Q: What does r²SCAN+rVV10 give for Tl₂Hg₂CdSe₄ [C2/m]?
A: The V/N is 29 Å³/atom.